{"compound": "SnBi2Sb2", "space_group": "P-3m1", "method": "r2SCAN", "density [g/cm³]": 7.85, "energy above competing phases [meV/atom]": 26, "cohesive energy [eV/atom]": 2.57, "states at Fermi level [per eV per atom]": 0.15}
{"compound": "FeCo3Ga4", "space_group": "P4/mmm", "method": "r2SCAN", "density [g/cm³]": 8.88, "energy above competing phases [meV/atom]": 81, "cohesive energy [eV/atom]": 3.91, "states at Fermi level [per eV per atom]": 0.24}
{"compound": "Ir2Sn3", "space_group": "P-3m1", "method": "r2SCAN", "density [g/cm³]": 12.36, "energy above competing phases [meV/atom]": 147, "cohesive energy [eV/atom]": 4.94, "states at Fermi level [per eV per atom]": 0.30}
{"compound": "wurtzite AlN (11-20) surface", "method": "r2SCAN+rVV10", "surface energy [J/m²]": 2.71}